Calculations on one CO molecule in a-SiOCN containing 11 at.% H (Si$_{40}$O$_{40}$N$_{18}$C$_{10}$H$_{14}$ cell) (deepest energy well in a single cell, centered 3.03 Å from the closest atom of the undisturbed matrix, with a closest contact of 2.67 Å between O and H) with r2SCAN on r2SCAN+rVV10 geometries (remark: not checked against measurements; the glass is a bond-switching model; for the intact gas, which may also react with the glass) yield a ΔE$_{sol}$ (free gas → dissolved state, negative if exothermic) of -0.12 eV.
Calculations on one Cl2 molecule in amorphous silicon oxycarbide with 9% C and no H (modelled as Si42C10O64) (at one cell's lowest site, centred 3.33 Å from the nearest atom of the undisturbed glass, closest contact Cl to O 2.76 Å) with PBE0-D3(BJ) on r2SCAN+rVV10 geometries (remark: not checked against measurements; the glass is a bond-switching model; for the intact gas, which may also react with the glass) yield a ΔE$_{sol}$ (free gas → dissolved state, negative if exothermic) of -0.58 eV.
With PBEsol on rescaled r2SCAN geometries, we obtain for the V_Sc–B complex in ScAl$_{3}$ (space group Pm$\bar{3}$m) (4 Al and 1 Sc around B, counting Sc vacancy formation relative to pure Sc, B chemical potential set by its α-rhombohedral phase) (remark: not checked against measurements; a site further from the vacancy may bind it more) a solution energy without ZPE correction of 4.03 eV.
Calculations on one extra Zn atom in amorphous SiC:H containing 42% H (q = +2, E$_{F}$ = E$_{g}$/2 above the VBM, average of the lowest-energy sites of all cells) with DD-PBE0 on r2SCAN geometries (remark: not checked against measurements; the glass is a bond-switching model) yield a solution energy (atomic Zn reference) of 2.96 eV.
Calculations on Cu on Si's site in Ti3SiC2 (space group P63/mmc) with optB86b-vdW on r2SCAN geometries (remark: not checked against measurements) yield an E$_{sol}$(Cu), μ_Cu = E$_{bulk}$(Cu), μ_Si = E$_{bulk}$(Si) of 1.29 eV.
With r2SCAN+rVV10 on r2SCAN geometries, we obtain for an extra Al atom in organosilicate glass (SiCOH) with CH2 as a quarter of its bridges (charge +3, Fermi level at mid-gap, mean over cells' lowest sites) (remark: not checked against measurements; the glass is a bond-switching model) a solution energy relative to bulk Al of 5.77 eV and a solution energy (atomic Al reference) of 2.03 eV.
Calculations on a nitrogen interstitial defect (N$_\text{i}$) in Ir (space group Fm$\bar{3}$m) (ground-state configuration, N adjacent to 4 Ir, N$_{2}$ gas as the N reservoir) with r2SCAN+rVV10 on rescaled r2SCAN geometries (remark: the same calculation in r2SCAN missed its lab check on heats of solution) yield a solution energy without ZPE correction of 2.90 eV and a ZPE-corrected solution energy (ZPE from r2SCAN) of 2.96 eV.
Calculations on one NO molecule in Si$_{28}$B$_{6}$P$_{4}$O$_{75}$ glass (a borophosphosilicate with Si, B and P in the atomic proportions 14:3:2) (guest in the most stable position of one cell, its centre 3 Å from the nearest atom of the empty glass, nearest guest–host pair O–O at 2.86 Å) with rev-vdW-DF2 on r2SCAN+rVV10 geometries (remark: not checked against measurements; the glass is a bond-switching model; the search can miss sites where the gas takes an electron or reacts) yield a ΔE$_{sol}$ (free gas → dissolved state, negative if exothermic) of -0.31 eV.
With r2SCAN+rVV10, we obtain for one H2 molecule in hydrogenated amorphous silicon, with 10% H (modelled as H12Si108) (at one cell's lowest site, centred 2.51 Å from the nearest atom of the undisturbed glass, closest contact H to H 2.24 Å) (remark: not checked against measurements; a learned potential made the glass; bonds of the glass change) a ΔE$_{sol}$ (free gas → dissolved state, negative if exothermic) of 0.16 eV and a ZPE correction to E$_{sol}$ of 0.06 eV.
With DD-PBE0 on r2SCAN geometries, we obtain for an extra Mo atom in organosilicate glass (SiCOH) with one methyl group to each Si (q = +1, E$_{F}$ = E$_{g}$/2 above the VBM, average of the lowest-energy sites of all cells) (remark: not checked against measurements; the glass is a bond-switching model) a solution energy (atomic Mo reference) of -1.09 eV.
With r²SCAN, we obtain for the V_Rh–O complex in AlRh (space group Pm$\bar{3}$m) (O with 4 Al and 1 Rh neighbors, including Rh vacancy formation, chemical potentials from gaseous O$_{2}$ for O and the pure element for Rh) (remark: not checked against measurements) a solution energy without ZPE correction of -0.10 eV and a ZPE-corrected solution energy of -0.09 eV.
With r²SCAN, we obtain for an extra Zn atom in amorphous SiOₓ with x = 1.5 (charge +1, Fermi level at mid-gap, mean over cells' lowest sites) (remark: not checked against measurements; the glass is a bond-switching model) a solution energy relative to bulk Zn of 2.83 eV and a solution energy (atomic Zn reference) of 1.35 eV.
With RPBE on rescaled r2SCAN geometries, we obtain for the V_Cu–C complex in Al$_{2}$Cu (space group I4/mcm) (C neighboring 5 Al, incl. Cu vacancy formation, μ_C from CH$_{4}$ with H$_{2}$ as product, μ_Cu from pure Cu) (remark: not checked against measurements) a solution energy without ZPE correction of 3.30 eV and a ZPE-corrected solution energy (ZPE from r2SCAN) of 2.75 eV.
Calculations on substitutional platinum on the molybdenum site (Pt$_\text{Mo}$) in MoSi$_{2}$ (space group I4/mmm) with RPBE on r2SCAN geometries (remark: not checked against measurements; may not be converged with the cell's size) yield an E$_{sol}$(Pt), μ_Pt = E$_{bulk}$(Pt), μ_Mo = E$_{bulk}$(Mo) of 1.94 eV.
Calculations on an Pd atom inserted into amorphous Ta$_{50}$Si$_{20}$N$_{30}$ (geometry-optimized from the largest cavities, site average) with r²SCAN (remark: not checked against measurements; a learned potential made the glass; the glass settled further at some sites) yield a solution energy relative to bulk Pd of -0.19 eV.
With r2SCAN+rVV10, we obtain for one CH4 molecule in hydrogenated amorphous silicon carbide (SiC:H) with 42% H (modelled as Si40C44H60) (at one cell's lowest site, centred 2.35 Å from the nearest atom of the undisturbed glass, closest contact H to H 1.90 Å) (remark: not checked against measurements; the glass is a bond-switching model) a ΔE$_{sol}$ (free gas → dissolved state, negative if exothermic) of -0.13 eV and a ZPE correction to E$_{sol}$ of 0.06 eV.
Calculations on a sulfur interstitial defect (S$_\text{i}$) in TiSi$_{2}$ (space group Fddd) (most stable configuration, S on the site of a displaced Si atom, 5 Ti and 4 Si neighboring S, host Si left off lattice positions, relative to S$_{2}$ gas) with PBEsol on rescaled r2SCAN geometries (remark: not checked against measurements) yield a solution energy without ZPE correction of 1.49 eV and a ZPE-corrected solution energy (ZPE from r2SCAN) of 1.51 eV.
With r2SCAN+rVV10 on rescaled r2SCAN geometries, we obtain for a hydrogen interstitial defect (H$_\text{i}$) in Pd$_{2}$Si (space group P$\bar{6}$2m) (energetically most favorable site, gaseous H$_{2}$ as the H reservoir) (remark: not checked against measurements) a solution energy without ZPE correction of 0.69 eV and a ZPE-corrected solution energy (ZPE from r2SCAN) of 0.70 eV.
With RPBE on r2SCAN geometries, we obtain for an Mo atom inserted into amorphous TiSi (geometry-optimized from the largest cavities, site average) (remark: not checked against measurements; a learned potential made the glass) a solution energy relative to bulk Mo of 0.06 eV.
With r2SCAN on r2SCAN+rVV10 geometries, we obtain for one Ar atom in Al$_{3}$O$_{3}$N (amorphous) (deepest energy well in a single cell, centered 1.54 Å from the closest atom of the undisturbed matrix, with a closest contact of 2.74 Å between Ar and O) (remark: not checked against measurements; a learned potential made the glass; bonds of the glass change) a ΔE$_{sol}$ (free gas → dissolved state, negative if exothermic) of 1.85 eV.
With RPBE on r2SCAN geometries, we obtain for Al on Zr's site in ZrN (space group Fm-3m) (remark: not checked against measurements) an E$_{sol}$(Al), μ_Al = E$_{bulk}$(Al), μ_Zr = E$_{bulk}$(Zr) of 2.32 eV.
Calculations on H trapped at a vacancy of Ir in IrAl (space group Pm-3m) (H next to 1 Ir and 4 Al, including the vacancy's formation, H taken from H2 gas, removed Ir referred to the pure element) with r2SCAN+rVV10 on rescaled r2SCAN geometries (remark: not checked against measurements; the real crystal is probably full of vacancies, unlike this ideal one) yield a solution energy without ZPE correction of 1.43 eV and a ZPE-corrected solution energy (ZPE from r2SCAN) of 1.51 eV.
Calculations on substitutional copper on the nitrogen site (Cu$_\text{N}$) in Ta$_{4}$N$_{5}$ (space group I4/m) (energetically preferred site among the inequivalent ones) with PBEsol on r2SCAN geometries (remark: not checked against measurements) yield a solution energy of Cu relative to bulk Cu and N$_{2}$ of 3.70 eV.
Calculations on an oxygen interstitial defect (O$_\text{i}$) in Ti (space group P6$_{3}$/mmc) (ground-state site, O–Ti coordination number 6, oxygen uptake from H$_{2}$O with H$_{2}$ evolution) with RPBE on rescaled r2SCAN geometries (remark: the same calculation in r2SCAN missed its lab check on heats of solution) yield a solution energy without ZPE correction of -2.72 eV and a ZPE-corrected solution energy (ZPE from r2SCAN) of -2.93 eV.
Calculations on the V_Al–B complex in Al$_{3}$Ti (space group I4/mmm) (symmetry-distinct Al site of lowest energy, 4 B–Ti and 8 B–Al contacts, vacancy creation included, B via conversion of B$_{2}$H$_{6}$ to H$_{2}$, elemental Al reservoir) with PBEsol on rescaled r2SCAN geometries (remark: not checked against measurements) yield a solution energy without ZPE correction of 1.71 eV and a ZPE-corrected solution energy (ZPE from r2SCAN) of 1.32 eV.
Calculations on the V_Os–N complex in AlOs (space group Pm$\bar{3}$m) (N with 2 Al and 3 Os neighbors, including Os vacancy formation, chemical potentials from gaseous N$_{2}$ for N and the pure element for Os) with r²SCAN (remark: not checked against measurements) yield a solution energy without ZPE correction of 1.90 eV and a ZPE-corrected solution energy of 1.93 eV.
With PBE0-D3(BJ) on r2SCAN+rVV10 geometries, we obtain for one Ne atom in methyl-terminated OSG (SiCOH) with Me/Si ≈ 0.33 (Si$_{30}$C$_{10}$O$_{55}$H$_{30}$ cell) (deepest energy well in a single cell, centered 3.03 Å from the closest atom of the undisturbed matrix, with a closest contact of 3.04 Å between Ne and O) (remark: not checked against measurements; the glass is a bond-switching model) a ΔE$_{sol}$ (free gas → dissolved state, negative if exothermic) of -0.08 eV.
With PBEsol on r2SCAN geometries, we obtain for an Ge atom inserted into amorphous Ti$_{42}$C$_{17}$N$_{41}$ (geometry-optimized from the largest cavities, site average) (remark: not checked against measurements; a learned potential made the glass) a solution energy relative to bulk Ge of 0.86 eV.
Calculations on interstitial Co in Ti5Si3 (space group P63/mcm) with PBEsol on r2SCAN geometries (remark: not checked against measurements) yield a solution energy of Co relative to bulk Co of 0.35 eV.
Calculations on an Sc atom inserted into amorphous InGaZnO$_{4}$ (q = +3, E$_{F}$ = E$_{g}$/2 above the VBM, average of the lowest-energy sites of all cells) with HSE06 on r2SCAN geometries (remark: not checked against measurements; a learned potential made the glass) yield a solution energy (atomic Sc reference) of -12.21 eV.
With PBEsol on rescaled r2SCAN geometries, we obtain for interstitial P in TiAl (space group P4/mmm) (most stable site, P next to 4 Ti and 2 Al, P taken from PH3 with release of H2) (remark: not checked against measurements; run without spin, though r2SCAN would give the crystal moments) a solution energy without ZPE correction of 0.62 eV and a ZPE-corrected solution energy (ZPE from r2SCAN) of 0.47 eV.
Calculations on one CO2 molecule in carbon-doped oxide (SiCOH) with two CH3 for every three Si (amorphous Si$_{27}$C$_{18}$O$_{45}$H$_{54}$ model) (deepest energy well in a single cell, centered 2.54 Å from the closest atom of the undisturbed matrix, with a closest contact of 2.63 Å between O and H) with PBE0-D3(BJ) on r2SCAN+rVV10 geometries (remark: not checked against measurements; the glass is a bond-switching model) yield a ΔE$_{sol}$ (free gas → dissolved state, negative if exothermic) of -0.43 eV.